Relaxed structures from a DFT study of a vacancy of Zn next to interstitial H in ZnSe (F-43m)

They can include metastable forms and reference structures, such as a clean host or a free molecule. Learned potentials proposed many of the starting structures, and made any amorphous part.

A periodic cell (HSe128Zn127, charge -1), relaxed in HSE06:
256
Lattice="-11.402 11.402 11.402 11.402 -11.402 11.402 11.402 11.402 -11.402" pbc="T T T"
Se 9.976 9.983 -9.978
Zn 11.398 8.56 -8.555
Se 9.978 7.127 -7.128
Se 9.975 12.82 -7.122
Zn 11.402 5.703 -5.7
Zn 8.55 8.552 -5.703
Zn 11.397 11.402 -5.707
Zn 8.546 14.248 -5.714
Se 9.976 4.275 -4.276
Se 15.684 4.275 -4.271
Se 7.128 7.124 -4.279
Se 12.829 7.125 -4.275
Se 9.977 9.974 -4.274
Se 7.123 12.825 -4.274
Se 4.272 15.678 -4.274
Zn 5.695 8.543 -2.854
Zn 11.402 8.55 -2.85
Zn 8.549 11.401 -2.852
Zn 5.699 14.251 -2.852
Zn 2.848 17.104 -2.85
Zn 11.402 2.854 -2.847
Zn 17.131 2.871 -2.83
Zn 8.545 5.698 -2.849
Zn 14.261 5.703 -2.848
Se 4.273 7.105 -1.451
Se 9.976 1.425 -1.425
Se 15.684 1.43 -1.426
Se 7.119 4.275 -1.426
Se 12.829 4.277 -1.424
Se 9.975 7.125 -1.425
Se 7.123 9.974 -1.426
Se 12.827 9.975 -1.423
Se 4.272 12.825 -1.426
Se 1.423 15.677 -1.425
Se 4.273 18.529 -1.423
Se 1.363 4.362 -1.338
Zn 2.78 2.883 -0.09
Zn 2.9 8.602 -0.091
Zn 11.402 0.001 0.002
Zn 17.116 0.013 0.007
Zn 8.545 2.852 -0.003
Zn 14.261 2.853 0.003
Zn 5.687 5.703 0.003
Zn 11.404 5.702 0.001
Zn 8.551 8.553 0
Zn 0.002 11.389 0.003
Zn 5.708 11.41 -0.002
Zn 2.851 14.253 0
Zn 0 17.106 0.001
H 0.687 6.387 0.687
Se 4.272 -1.424 1.427
Se 9.978 -1.427 1.426
Se 15.68 -1.422 1.423
Se 1.422 1.44 1.423
Se 7.128 1.421 1.424
Se 12.829 1.425 1.425
Se 18.538 1.436 1.42
Se 4.273 4.25 1.404
Se 9.975 4.276 1.424
Se 15.683 4.276 1.424
Se -1.34 4.362 1.363
Se 7.127 7.125 1.424
Se 12.828 7.127 1.426
Se 4.279 9.981 1.424
Se 9.976 9.978 1.427
Se 1.423 12.829 1.424
Se 7.129 12.83 1.428
Se -1.426 15.677 1.424
Se 4.276 15.677 1.427
Se 1.425 18.53 1.426
Se 1.539 7.24 1.54
Zn 2.832 0.017 2.833
Zn 19.947 0.01 2.849
Zn 5.695 2.847 2.842
Zn 17.112 2.845 2.849
Zn -0.091 2.883 2.781
Zn 11.402 2.85 2.849
Zn 14.261 5.698 2.847
Zn 5.708 8.549 2.849
Zn 2.848 11.409 2.849
Zn -2.851 17.104 2.849
Zn 11.398 -2.855 2.86
Zn 17.098 -2.851 2.853
Zn 5.696 -2.848 2.851
Zn 8.55 -0.002 2.852
Zn 14.252 -0.004 2.854
Zn 2.9 5.609 2.901
Zn 8.551 5.7 2.852
Zn -0.092 8.602 2.901
Zn 11.405 8.553 2.853
Zn 8.556 11.407 2.858
Zn -0.002 14.253 2.852
Zn 5.706 14.258 2.858
Zn 2.851 17.107 2.852
Se 4.278 -4.278 4.279
Se 9.976 -4.277 4.283
Se 15.674 -4.274 4.277
Se 1.426 -1.424 4.273
Se 7.124 -1.425 4.274
Se 12.828 -1.428 4.277
Se 18.526 -1.427 4.276
Se 4.272 1.424 4.273
Se 9.976 1.427 4.273
Se 15.675 1.423 4.276
Se 1.403 4.25 4.274
Se 7.123 4.274 4.273
Se 12.827 4.277 4.274
Se 18.521 4.274 4.28
Se -1.452 7.105 4.274
Se 4.279 7.125 4.28
Se 9.976 7.128 4.277
Se 1.423 9.981 4.28
Se 7.125 9.978 4.277
Se -1.428 12.825 4.273
Se 4.276 12.827 4.277
Se -4.275 15.678 4.273
Se 1.426 15.678 4.277
Zn 5.714 -5.694 5.715
Zn 11.399 -5.703 5.732
Zn 8.545 -2.852 5.712
Zn 14.234 -2.868 5.719
Zn 2.85 -2.848 5.697
Zn 5.697 0.001 5.698
Zn 11.397 -0.006 5.702
Zn 17.099 -0.004 5.702
Zn 2.841 2.847 5.696
Zn 8.549 2.849 5.7
Zn 14.252 2.85 5.699
Zn 0.002 5.703 5.688
Zn 5.708 5.698 5.709
Zn 11.403 5.701 5.702
Zn 17.103 5.697 5.695
Zn -2.855 8.542 5.696
Zn 2.848 8.549 5.709
Zn 8.556 8.558 5.707
Zn -0.003 11.409 5.709
Zn 5.709 11.411 5.71
Zn -2.853 14.251 5.7
Zn 2.857 14.258 5.707
Se 7.136 -4.282 7.137
Se 12.824 -4.278 7.142
Se 4.273 -1.425 7.125
Se 9.975 -1.422 7.12
Se 15.674 -1.428 7.126
Se 1.422 1.421 7.129
Se 7.123 1.427 7.124
Se 12.824 1.427 7.123
Se -1.427 4.275 7.12
Se 4.272 4.274 7.124
Se 9.976 4.275 7.126
Se -4.281 7.124 7.129
Se 1.423 7.125 7.128
Se 7.128 7.129 7.13
Se 12.826 7.128 7.127
Se -1.428 9.974 7.124
Se 4.276 9.978 7.126
Se 9.975 9.984 7.131
Se -4.275 12.825 7.124
Se 1.427 12.83 7.129
Se 7.13 12.832 7.131
Se 9.982 -7.12 7.152
Zn 5.71 -2.852 8.546
Zn 8.546 -0.013 8.547
Zn 14.243 -0.005 8.548
Zn -0.004 2.852 8.546
Zn -2.85 5.698 8.546
Zn -5.715 14.248 8.547
Zn 11.469 -8.478 8.625
Zn 14.182 -5.791 8.584
Zn 8.624 -5.633 8.625
Zn 11.311 -2.92 8.584
Zn 2.85 -0.002 8.551
Zn 5.699 2.849 8.55
Zn 11.398 2.845 8.553
Zn 2.851 5.7 8.552
Zn 8.554 5.702 8.555
Zn -5.704 8.552 8.551
Zn -0.001 8.553 8.552
Zn 5.706 8.558 8.557
Zn 11.404 8.561 8.554
Zn -2.853 11.4 8.55
Zn 2.857 11.407 8.557
Zn 8.571 11.43 8.572
Se 9.982 -9.951 9.983
Se 7.151 -7.12 9.983
Se 4.281 -4.277 9.978
Se 7.119 -1.422 9.976
Se 12.805 -1.428 9.951
Se -1.426 1.425 9.977
Se 4.272 1.427 9.978
Se 9.975 1.419 9.976
Se -4.277 4.275 9.977
Se 1.423 4.276 9.976
Se 7.125 4.275 9.977
Se -1.426 7.125 9.976
Se 4.276 7.128 9.977
Se 9.977 7.129 9.978
Se -9.979 9.983 9.977
Se -4.275 9.974 9.978
Se 1.426 9.978 9.977
Se 7.13 9.984 9.976
Se -7.123 12.82 9.976
Se 10.062 -4.338 10.064
Zn 8.583 -2.92 11.312
Zn 11.399 -11.372 11.4
Zn 5.73 -5.703 11.4
Zn 2.859 -2.855 11.399
Zn 0.001 0.001 11.403
Zn 5.701 -0.006 11.398
Zn 8.552 2.845 11.399
Zn -2.848 2.854 11.403
Zn 2.848 2.85 11.403
Zn -5.701 5.703 11.403
Zn 0 5.702 11.405
Zn 5.701 5.701 11.404
Zn -2.851 8.55 11.403
Zn -8.557 8.56 11.399
Zn 2.851 8.553 11.406
Zn 8.553 8.561 11.405
Zn -5.708 11.402 11.398
Zn 8.624 -8.479 11.47
Se 7.141 -4.278 12.825
Se 4.276 -1.428 12.829
Se 9.95 -1.428 12.806
Se 1.424 1.425 12.83
Se 7.121 1.427 12.826
Se -1.425 4.277 12.83
Se 4.273 4.277 12.828
Se -4.276 7.125 12.83
Se 1.425 7.127 12.829
Se 7.126 7.128 12.827
Zn 8.583 -5.791 14.183
Zn 5.717 -2.868 14.235
Zn 8.547 -0.006 14.244
Zn 2.852 -0.004 14.253
Zn 5.698 2.849 14.254
Zn 0.002 2.853 14.263
Zn -2.849 5.703 14.263
Zn 2.845 5.698 14.262
Se 4.276 -4.274 15.676
Se 1.422 -1.422 15.681
Se 7.125 -1.428 15.675
Se -1.427 1.43 15.685
Se 4.275 1.423 15.677
Se -4.272 4.275 15.685
Se 1.423 4.276 15.685
Zn 2.852 -2.851 17.099
Zn 0.006 0.014 17.117
Zn 5.701 -0.004 17.1
Zn 2.848 2.845 17.114
Zn -2.831 2.871 17.132
Zn 5.694 5.697 17.104
Se 4.275 -1.427 18.527
Se 1.419 1.436 18.539
Se 4.279 4.275 18.522
Zn 2.848 0.01 19.948

A periodic cell (HSe128Zn127, charge -1), relaxed in DD-r2SCAN (15.6% exact exchange):
256
Lattice="-11.3277 11.3277 11.3277 11.3277 -11.3277 11.3277 11.3277 11.3277 -11.3277" pbc="T T T"
Zn 11.323 8.504 -8.5
Se 9.912 7.08 -7.082
Se 9.91 12.737 -7.076
Zn 11.326 5.665 -5.663
Zn 8.494 8.496 -5.667
Zn 11.323 11.328 -5.67
Zn 8.49 14.155 -5.678
Se 7.081 7.078 -4.252
Se 9.91 4.247 -4.248
Se 15.581 4.246 -4.244
Se 12.744 7.078 -4.247
Se 9.911 9.908 -4.246
Se 7.076 12.741 -4.247
Zn 11.327 2.834 -2.829
Zn 17.018 2.851 -2.812
Zn 8.489 5.661 -2.831
Zn 14.168 5.665 -2.83
Zn 5.657 8.487 -2.836
Zn 11.327 8.494 -2.832
Zn 8.492 11.326 -2.834
Zn 5.661 14.157 -2.834
Se 9.91 1.415 -1.417
Se 15.581 1.42 -1.417
Se 7.072 4.246 -1.417
Se 12.745 4.248 -1.415
Se 4.245 7.058 -1.442
Se 9.909 7.078 -1.416
Se 7.076 9.908 -1.418
Se 12.742 9.909 -1.414
Se 4.244 12.741 -1.418
Se 9.91 12.743 -1.416
Se 7.078 15.574 -1.416
Se 4.244 18.408 -1.414
Se 1.353 4.335 -1.329
Zn 2.762 2.864 -0.088
Zn 2.877 8.542 -0.09
Zn 11.326 0 0.002
Zn 17.004 0.014 0.006
Zn 8.489 2.833 -0.003
Zn 14.168 2.834 0.002
Zn 5.65 5.665 0.002
Zn 11.329 5.664 0.001
Zn 8.495 8.496 -0.001
Zn 0 11.314 0.002
Zn 5.669 11.333 -0.003
Zn 2.831 14.159 -0.001
Zn -0.001 16.994 0.001
H 0.671 6.336 0.674
Se 4.244 -1.416 1.418
Se 9.912 -1.419 1.417
Se 15.578 -1.413 1.413
Se 21.239 -1.41 1.414
Se 1.413 1.43 1.414
Se 7.081 1.411 1.414
Se 12.744 1.416 1.415
Se 18.418 1.427 1.409
Se 4.245 4.222 1.395
Se 9.909 4.248 1.414
Se 15.58 4.248 1.414
Se -1.33 4.335 1.355
Se 7.079 7.077 1.414
Se 12.743 7.08 1.417
Se 4.249 9.914 1.414
Se 9.909 9.912 1.417
Se 1.412 12.744 1.414
Se 7.08 12.745 1.418
Se 4.247 15.575 1.417
Se 1.415 18.408 1.417
Se 1.521 7.186 1.523
Zn 5.659 -2.83 2.832
Zn 11.323 -2.837 2.841
Zn 16.986 -2.832 2.834
Zn 2.814 0.016 2.815
Zn 8.494 -0.003 2.833
Zn 14.159 -0.004 2.834
Zn 19.817 0.011 2.829
Zn 5.657 2.827 2.823
Zn 11.327 2.831 2.83
Zn 17.001 2.826 2.829
Zn -0.089 2.864 2.763
Zn 8.494 5.663 2.833
Zn 14.167 5.661 2.828
Zn 5.668 8.493 2.829
Zn 11.33 8.497 2.834
Zn 2.828 11.333 2.829
Zn 8.499 11.332 2.839
Zn -0.002 14.16 2.833
Zn 5.667 14.164 2.839
Zn 2.832 16.995 2.834
Zn 2.877 5.573 2.879
Zn -0.092 8.542 2.879
Se 15.572 -4.247 4.249
Se 1.416 -1.416 4.246
Se 7.077 -1.417 4.247
Se 12.744 -1.419 4.249
Se 18.405 -1.417 4.247
Se 4.244 1.414 4.246
Se 9.911 1.417 4.245
Se 15.573 1.414 4.247
Se 1.393 4.222 4.246
Se 7.076 4.246 4.245
Se 12.743 4.249 4.246
Se -1.444 7.058 4.246
Se 9.91 7.081 4.249
Se 7.077 9.912 4.248
Se -1.419 12.741 4.245
Se 4.247 12.742 4.249
Se 1.416 15.575 4.249
Se 4.25 -4.252 4.252
Se 9.911 -4.25 4.254
Se 18.399 4.247 4.251
Se 4.249 7.077 4.25
Se 1.412 9.914 4.251
Zn 5.677 -5.658 5.678
Zn 11.324 -5.666 5.694
Zn 2.831 -2.831 5.66
Zn 8.489 -2.835 5.675
Zn 14.142 -2.849 5.68
Zn 5.659 -0.001 5.661
Zn 11.322 -0.007 5.664
Zn 16.987 -0.004 5.664
Zn 2.822 2.827 5.659
Zn 8.493 2.83 5.662
Zn 14.159 2.831 5.661
Zn 0 5.665 5.651
Zn 5.669 5.661 5.67
Zn 11.328 5.664 5.664
Zn 16.99 5.66 5.658
Zn -2.838 8.487 5.659
Zn 2.828 8.493 5.67
Zn 8.499 8.502 5.669
Zn -0.004 11.334 5.67
Zn 5.67 11.335 5.672
Zn -2.836 14.158 5.663
Zn 2.837 14.164 5.669
Se 9.916 -7.075 7.105
Se 7.09 -4.255 7.092
Se 12.741 -4.25 7.094
Se 4.245 -1.417 7.079
Se 9.91 -1.413 7.074
Se 15.572 -1.419 7.079
Se 1.413 1.411 7.083
Se 7.076 1.417 7.078
Se 12.74 1.418 7.076
Se -1.419 4.246 7.074
Se 4.244 4.246 7.078
Se 9.91 4.247 7.079
Se 15.571 4.248 7.082
Se -4.254 7.078 7.083
Se 1.412 7.078 7.081
Se 7.08 7.082 7.082
Se 12.741 7.082 7.08
Se -1.419 9.909 7.078
Se 4.247 9.912 7.078
Se 9.909 9.918 7.084
Se -4.248 12.742 7.078
Se 1.417 12.746 7.082
Se 7.082 12.747 7.084
Zn 14.09 -5.752 8.528
Zn 11.239 -2.902 8.529
Zn 5.673 -2.835 8.491
Zn 2.831 -0.003 8.495
Zn 8.49 -0.014 8.491
Zn 14.15 -0.006 8.492
Zn -0.005 2.832 8.49
Zn 5.661 2.829 8.494
Zn 11.323 2.826 8.497
Zn -2.832 5.66 8.49
Zn 2.831 5.663 8.496
Zn 8.497 5.664 8.498
Zn 14.156 5.665 8.496
Zn -5.668 8.497 8.495
Zn -0.002 8.497 8.496
Zn 5.667 8.502 8.501
Zn 11.328 8.505 8.498
Zn -2.836 11.326 8.494
Zn 2.837 11.332 8.501
Zn 8.514 11.355 8.515
Zn -5.679 14.155 8.491
Zn 11.392 -8.422 8.57
Zn 8.569 -5.599 8.57
Se 9.916 -9.887 9.917
Se 7.103 -7.075 9.918
Se 4.253 -4.25 9.912
Se 7.072 -1.413 9.912
Se 12.721 -1.418 9.886
Se 4.243 1.417 9.913
Se 9.909 1.409 9.911
Se 1.413 4.248 9.911
Se 7.078 4.247 9.911
Se 12.74 4.247 9.912
Se -1.417 7.078 9.911
Se 4.247 7.081 9.911
Se 9.911 7.082 9.913
Se -4.248 9.909 9.913
Se 1.416 9.912 9.911
Se 7.082 9.918 9.91
Se -7.078 12.737 9.911
Se 9.998 -4.31 10
Zn 8.527 -2.902 11.24
Zn 11.324 -11.298 11.326
Zn 5.692 -5.666 11.326
Zn 2.839 -2.837 11.325
Zn 0 0 11.328
Zn 5.663 -0.007 11.324
Zn -2.831 2.834 11.329
Zn 2.828 2.831 11.329
Zn 8.495 2.826 11.325
Zn -5.665 5.665 11.328
Zn -0.001 5.664 11.331
Zn 5.663 5.664 11.33
Zn -8.502 8.504 11.325
Zn -2.834 8.494 11.329
Zn 2.832 8.497 11.332
Zn 8.496 8.505 11.33
Zn -5.672 11.328 11.324
Zn 8.568 -8.422 11.394
Se 7.092 -4.25 12.742
Se 4.247 -1.419 12.745
Se 9.884 -1.418 12.723
Se 1.413 1.416 12.746
Se 7.074 1.418 12.742
Se -1.417 4.248 12.746
Se 4.244 4.249 12.744
Se 9.91 4.247 12.742
Se -4.249 7.078 12.746
Se 1.415 7.08 12.745
Se 7.079 7.082 12.743
Zn 8.526 -5.752 14.091
Zn 5.678 -2.849 14.143
Zn 2.832 -0.004 14.16
Zn 8.49 -0.006 14.151
Zn 0 2.833 14.169
Zn 5.66 2.831 14.161
Zn -2.831 5.665 14.17
Zn 2.826 5.66 14.169
Zn 8.494 5.665 14.158
Se 4.247 -4.246 15.574
Se 1.411 -1.413 15.579
Se 7.077 -1.418 15.574
Se -1.419 1.419 15.582
Se 4.245 1.414 15.575
Se -4.245 4.246 15.583
Se 1.413 4.248 15.582
Se 7.08 4.248 15.573
Zn 2.832 -2.832 16.988
Zn 0.005 0.014 17.006
Zn 5.662 -0.003 16.989
Zn 2.828 2.826 17.003
Zn -2.814 2.851 17.02
Zn 5.656 5.66 16.992
Se 4.245 -1.417 18.406
Se 1.407 1.427 18.419
Se 4.25 4.247 18.401
Zn 2.828 0.011 19.818
Se 1.413 -1.41 21.24

A periodic cell (HSe128Zn127, charge -1), relaxed in r2SCAN:
256
Lattice="-11.333 11.333 11.333 11.333 -11.333 11.333 11.333 11.333 -11.333" pbc="T T T"
Zn 11.328 8.508 -8.504
Se 9.916 7.083 -7.085
Se 9.914 12.743 -7.081
Zn 11.332 5.668 -5.666
Zn 8.497 8.5 -5.669
Zn 11.328 11.333 -5.673
Zn 8.494 14.161 -5.68
Se 9.914 4.249 -4.25
Se 7.084 7.081 -4.254
Se 15.588 4.248 -4.246
Se 12.75 7.082 -4.25
Se 9.915 9.913 -4.249
Se 7.08 12.747 -4.249
Zn 11.332 2.836 -2.83
Zn 17.026 2.853 -2.813
Zn 8.492 5.663 -2.832
Zn 14.174 5.668 -2.831
Zn 5.659 8.491 -2.837
Zn 11.332 8.498 -2.833
Zn 8.496 11.331 -2.835
Zn 5.663 14.164 -2.835
Se 9.914 1.416 -1.417
Se 15.588 1.421 -1.418
Se 7.075 4.248 -1.418
Se 12.751 4.25 -1.416
Se 4.245 7.06 -1.443
Se 9.914 7.081 -1.417
Se 7.079 9.913 -1.418
Se 12.749 9.914 -1.415
Se 4.245 12.747 -1.418
Se 9.914 12.749 -1.417
Se 7.081 15.582 -1.417
Se 4.246 18.416 -1.415
Se 1.348 4.342 -1.325
Zn 2.761 2.866 -0.09
Zn 2.879 8.546 -0.09
Zn 11.332 0 0.002
Zn 17.012 0.014 0.007
Zn 8.492 2.834 -0.003
Zn 14.174 2.835 0.002
Zn 5.652 5.668 0.002
Zn 11.334 5.667 0.001
Zn 8.498 8.501 -0.001
Zn 0 11.319 0.002
Zn 5.671 11.339 -0.003
Zn 2.833 14.166 -0.001
Zn -0.001 17.002 0.001
H 0.669 6.339 0.672
Se -1.326 4.341 1.35
Se 4.246 -1.416 1.418
Se 9.917 -1.419 1.417
Se 15.585 -1.413 1.414
Se 21.248 -1.41 1.415
Se 1.413 1.432 1.415
Se 7.084 1.412 1.415
Se 12.75 1.416 1.416
Se 18.427 1.429 1.41
Se 4.245 4.223 1.394
Se 9.914 4.25 1.415
Se 15.588 4.25 1.415
Se 7.082 7.081 1.415
Se 12.75 7.083 1.417
Se 4.251 9.919 1.414
Se 9.914 9.917 1.418
Se 1.413 12.75 1.415
Se 7.084 12.752 1.419
Se 4.249 15.582 1.418
Se 1.416 18.417 1.417
Se 1.524 7.192 1.526
Zn 5.661 -2.831 2.833
Zn 11.328 -2.838 2.842
Zn 16.994 -2.834 2.836
Zn 2.814 0.016 2.816
Zn 8.497 -0.003 2.834
Zn 14.165 -0.004 2.836
Zn 19.826 0.01 2.831
Zn 5.659 2.829 2.825
Zn 11.332 2.833 2.832
Zn 17.009 2.827 2.831
Zn -0.091 2.866 2.763
Zn 8.498 5.665 2.835
Zn 14.174 5.663 2.829
Zn 5.671 8.497 2.831
Zn 11.335 8.501 2.835
Zn 2.829 11.339 2.831
Zn 8.503 11.338 2.84
Zn -0.002 14.166 2.835
Zn 5.67 14.171 2.84
Zn 2.834 17.003 2.835
Zn 2.879 5.575 2.88
Zn -0.092 8.547 2.881
Se 1.417 -1.416 4.247
Se 7.08 -1.418 4.249
Se 18.413 -1.418 4.249
Se 4.246 1.415 4.247
Se 9.915 1.417 4.247
Se 15.58 1.415 4.249
Se 1.393 4.223 4.247
Se 7.079 4.248 4.247
Se 12.749 4.251 4.248
Se -1.445 7.06 4.247
Se -1.42 12.747 4.247
Se 4.252 -4.253 4.254
Se 9.916 -4.252 4.257
Se 15.579 -4.249 4.251
Se 12.75 -1.42 4.251
Se 18.409 4.249 4.252
Se 4.251 7.08 4.253
Se 9.914 7.084 4.251
Se 1.412 9.919 4.253
Se 7.08 9.917 4.251
Se 4.249 12.748 4.251
Se 1.416 15.582 4.251
Zn 5.679 -5.66 5.681
Zn 11.33 -5.669 5.697
Zn 14.148 -2.851 5.683
Zn 2.832 -2.831 5.663
Zn 8.493 -2.836 5.677
Zn 5.662 0 5.663
Zn 11.327 -0.007 5.667
Zn 16.995 -0.004 5.667
Zn 2.823 2.829 5.661
Zn 8.496 2.831 5.665
Zn 14.166 2.832 5.664
Zn 0 5.668 5.653
Zn 5.671 5.663 5.673
Zn 11.333 5.666 5.667
Zn 16.999 5.662 5.66
Zn -2.839 8.491 5.661
Zn 2.829 8.497 5.673
Zn 8.503 8.506 5.672
Zn -0.004 11.339 5.673
Zn 5.673 11.341 5.675
Zn -2.837 14.164 5.665
Zn 2.838 14.171 5.672
Se 9.921 -7.078 7.109
Se 7.094 -4.257 7.096
Se 12.746 -4.252 7.099
Se 4.247 -1.418 7.082
Se 9.914 -1.415 7.078
Se 15.579 -1.42 7.082
Se 1.413 1.412 7.085
Se 7.08 1.417 7.081
Se 12.746 1.418 7.079
Se -1.419 4.248 7.077
Se 4.245 4.248 7.081
Se 9.914 4.249 7.083
Se 15.579 4.25 7.085
Se -4.256 7.081 7.085
Se 1.413 7.081 7.084
Se 7.084 7.085 7.085
Se 12.747 7.085 7.083
Se -1.42 9.913 7.081
Se 4.249 9.917 7.082
Se 9.914 9.923 7.087
Se -4.25 12.747 7.081
Se 1.418 12.752 7.086
Se 7.086 12.754 7.088
Zn 14.095 -5.757 8.533
Zn 11.242 -2.904 8.533
Zn 5.676 -2.836 8.495
Zn 2.833 -0.003 8.499
Zn 8.494 -0.014 8.495
Zn 14.156 -0.006 8.496
Zn -0.005 2.834 8.494
Zn 5.663 2.831 8.498
Zn 11.329 2.827 8.501
Zn -2.834 5.663 8.494
Zn 2.833 5.665 8.5
Zn 8.501 5.667 8.503
Zn 14.163 5.667 8.5
Zn -5.671 8.5 8.499
Zn -0.002 8.501 8.5
Zn 5.67 8.506 8.505
Zn 11.334 8.509 8.502
Zn -2.837 11.331 8.498
Zn 2.839 11.338 8.505
Zn 8.518 11.361 8.52
Zn -5.682 14.161 8.495
Zn 11.399 -8.426 8.574
Zn 8.573 -5.6 8.575
Se 9.921 -9.891 9.922
Se 7.108 -7.078 9.922
Se 4.255 -4.252 9.917
Se 7.076 -1.415 9.916
Se 12.726 -1.42 9.89
Se 4.246 1.417 9.917
Se 9.914 1.41 9.915
Se 1.413 4.25 9.916
Se 7.081 4.249 9.916
Se 12.746 4.249 9.917
Se -1.418 7.081 9.916
Se 4.249 7.084 9.916
Se 9.916 7.085 9.917
Se -4.25 9.913 9.917
Se 1.417 9.917 9.916
Se 7.086 9.923 9.915
Se -7.083 12.744 9.916
Se 10.008 -4.318 10.009
Zn 8.532 -2.904 11.243
Zn 11.329 -11.303 11.331
Zn 5.695 -5.669 11.331
Zn 2.84 -2.838 11.33
Zn 0 0 11.333
Zn 5.666 -0.007 11.329
Zn -2.832 2.836 11.334
Zn 2.83 2.832 11.334
Zn 8.499 2.827 11.33
Zn -5.668 5.668 11.333
Zn -0.001 5.667 11.336
Zn 5.665 5.666 11.335
Zn -8.506 8.508 11.33
Zn -2.835 8.498 11.334
Zn 2.833 8.501 11.337
Zn 8.5 8.509 11.335
Zn -5.675 11.333 11.329
Zn 8.572 -8.426 11.4
Se 7.097 -4.252 12.748
Se 9.888 -1.42 12.727
Se 7.077 1.418 12.748
Se 9.915 4.249 12.748
Se 7.082 7.085 12.749
Se 4.249 -1.42 12.751
Se 1.414 1.416 12.752
Se -1.417 4.25 12.753
Se 4.246 4.251 12.75
Se -4.251 7.082 12.752
Se 1.416 7.083 12.751
Zn 8.531 -5.757 14.096
Zn 5.682 -2.851 14.149
Zn 2.834 -0.004 14.166
Zn 8.494 -0.006 14.158
Zn 0 2.835 14.176
Zn 5.662 2.832 14.167
Zn -2.833 5.668 14.176
Zn 2.827 5.663 14.175
Zn 8.498 5.667 14.165
Se 4.249 -4.249 15.58
Se 1.412 -1.413 15.587
Se 7.08 -1.42 15.58
Se -1.42 1.42 15.59
Se 4.247 1.415 15.582
Se -4.247 4.248 15.59
Se 1.413 4.25 15.59
Se 7.083 4.25 15.58
Zn 2.834 -2.834 16.996
Zn 0.005 0.014 17.014
Zn 5.665 -0.004 16.996
Zn 2.829 2.827 17.01
Zn -2.815 2.853 17.028
Zn 5.658 5.662 17
Se 4.247 -1.418 18.415
Se 1.408 1.429 18.429
Se 4.251 4.249 18.41
Zn 2.829 0.01 19.827
Se 1.413 -1.41 21.25
